Calculated properties

Crystal & Space group & System & Method & Remark & Result \\
\hline
Sc2O3 & - & scandium vacancy migration, bixbyite, -3 charge state & CCSD(T) embedded in RPA+ & not checked against measurements & migration barrier for a nearest-neighbor hop of 3.24 Å 2.97 eV \\
BeO & P63mc & Ge migration by the interstitial mechanism, wurtzite, charge +4 & HSE06 & In r2SCAN another form that isn't compact lies up to 0.2 eV below the one that the barrier counts from & migration barrier for 3D percolation 2.82 eV \\
Ga2O3 & - & Cr(i) diffusion, β-phase, +3 charge state, unpaired electrons: 3 & r2SCAN & In r2SCAN a form with the displaced host atom further from the guest, or the host further rearranged, lies up to 0.3 eV below the lowest compact form; By the program's test, r2SCAN's top is a crossing of two electronic states, and not a smooth saddle; this method missed its lab check & barrier height for migration in the [0 0 1] direction 1.43 eV \\
Ge & - & Mg(i) diffusion, diamond-cubic, +2 charge state & r2SCAN & - & migration energy Em for 3D transport 0.78 eV \\
tetragonal Cs2UO4 & #139 & oxygen vacancy migration, ion charge: -2, path: the easiest & HSE06 on a learned potential's paths & - & E_mig 0.66 eV \\
cubic Ir & #225 & B(i) diffusion, fcc & r2SCAN & - & migration barrier for 3D percolation 2.36 eV \\
hexagonal SiC & #186 & Ga(i) diffusion, 4H, +3 charge state & HSE06 & - & migration barrier within the (0 0 1) plane 1.65 eV \\
SrGa4O7 & C2/c & Sr migration by the vacancy mechanism, charge: 2, path: the easiest & HSE06 on a learned potential's paths & - & E_mig 3.49 eV \\
ZnSe & F-43m & Ar migration by the interstitial mechanism, zinc-blende, charge 0 & HSE06 & - & migration barrier for 3D percolation 0.54 eV \\
cubic ordered Si0.5Ge0.5 & #216 & Zn(i) diffusion, ordered zinc-blende, neutral & HSE06 & - & migration barrier for 3D percolation 1.10 eV \\
cubic ZnS & #216 & Si(i) diffusion, zinc-blende, neutral & HSE06 & At the highest saddle the closed shell isn't the lowest electronic state & migration barrier for 3D percolation 0.73 eV \\
SnO2 & - & Ar(i) diffusion, rutile, neutral & RPA+ on HSE06's orbitals & this method missed its lab check & barrier height for migration in the [0 0 1] direction 0.22 eV \\
TiO2 & - & Mg migration by the interstitial mechanism, rutile, charge +2 & RPA+ on HSE06's orbitals & this method missed its lab check & barrier height for migration in the [0 0 1] direction 0.34 eV \\
Al2O3 & - & Si(i) diffusion, corundum, +4 charge state & RPA+ on r2SCAN's orbitals & r2SCAN's barrier changed by +0.51 eV from the smaller supercell to the larger, so it may not be converged in the cell's size; this method missed its lab check & migration energy Em for 3D transport 3.36 eV \\
AlN & - & As(i) diffusion, wurtzite, -1 charge state & RPA+ on r2SCAN's orbitals & this method missed its lab check & migration energy Em for 3D transport 1.66 eV \\
monoclinic InGaZnO4 & #10 & K(i) diffusion, ordered crystalline, +1 charge state & HSE06 & r2SCAN's barrier changed by -0.36 eV from the smaller supercell to the larger, so it may not be converged in the cell's size; In r2SCAN a form with the displaced host atom further from the guest, or the host further rearranged, lies up to 0.2 eV below the lowest compact form & ΔEm ([0 1 0] direction) 1.00 eV \\
cubic La2O3 & Ia-3 & O migration by the vacancy mechanism, charge: -2, path: the easiest & HSE06 on a learned potential's paths & - & E_mig 0.75 eV \\
cubic In2O3 & #206 & Ru(i) diffusion, bixbyite, +2 charge state & HSE06 & At the highest saddle the closed shell isn't the lowest electronic state; If the spin changes on the way, to 2 unpaired electrons, the barrier in r2SCAN could be as low as 2.16 eV & migration barrier for 3D percolation 2.89 eV \\
cubic Y2O3 & #206 & Mn(i) diffusion, bixbyite, +3 charge state, unpaired electrons: 4 & HSE06 & r2SCAN's barrier changed by -0.33 eV from the smaller supercell to the larger, so it may not be converged in the cell's size & migration barrier for 3D percolation 1.07 eV \\
HfO2 & - & Al(i) diffusion, polar orthorhombic, +1 charge state & HSE06 & this method missed its lab check & barrier height for migration in the [0 0 1] direction 2.29 eV \\
BAs & - & Pd migration by the interstitial mechanism, zinc-blende, charge 0 & RPA+ on r2SCAN's orbitals & this method missed its lab check & migration energy Em for 3D transport 1.04 eV \\
orthorhombic Ba2HfO4 & #55 & oxygen vacancy migration, ion charge: -2, path: the easiest & HSE06 on a learned potential's paths & - & E_mig 0.34 eV \\
SrNi(SO4)2 & R-3 & Sr migration by the vacancy mechanism, charge: 2, path: the easiest & HSE06 on a learned potential's paths & - & E_mig 3.06 eV \\
cubic CdTe & #216 & Al(i) diffusion, zinc-blende, +1 charge state & HSE06 & - & migration barrier for 3D percolation 0.68 eV \\
Si & Fd-3m & B migration by the interstitial mechanism, diamond-cubic, charge +1 & r2SCAN & - & migration barrier for 3D percolation 0.74 eV \\
cubic InP & #216 & Ru(i) diffusion, zinc-blende, neutral, unpaired electrons: 2 & HSE06 & - & migration barrier for 3D percolation 0.49 eV \\
tetragonal SrTiO3 & #140 & N(i) diffusion, tetragonal, -1 charge state & r2SCAN & - & migration barrier for 3D percolation 1.26 eV \\
BN & - & Cl migration by the interstitial mechanism, zinc-blende, charge -1 & RPA+ on r2SCAN's orbitals & The final single points moved r2SCAN's barrier by +0.13 eV, so it depends on the k-points, or on which electronic state a run finds; At the highest saddle the closed shell isn't the lowest electronic state; If the spin changes on the way, to 2 unpaired electrons, the barrier in r2SCAN in the smaller cell could be as low as 2.69 eV; this method missed its lab check & migration energy Em for 3D transport 2.96 eV \\
cubic Y3Al5O12 & #230 & Hf(i) diffusion, garnet, +4 charge state & r2SCAN & r2SCAN's barrier changed by -0.31 eV from the smaller supercell to the larger, so it may not be converged in the cell's size; In r2SCAN a form with the displaced host atom further from the guest, or the host further rearranged, lies up to 0.2 eV below the lowest compact form & migration barrier for 3D percolation 1.98 eV \\
GeO2 & - & Ar(i) diffusion, rutile, neutral & r2SCAN & this method missed its lab check & barrier height for migration in the [0 0 1] direction 0.20 eV \\
GaAs & - & P migration by the vacancy mechanism, zinc-blende, on As's site, paired with a vacancy of As, charge +1 & RPA+ on HSE06's orbitals & this method missed its lab check & migration energy Em for 3D transport 2.59 eV \\
ZnTe & - & Cl(i) diffusion, zinc-blende, -1 charge state & RPA+ on HSE06's orbitals & this method missed its lab check & migration energy Em for 3D transport 1.06 eV \\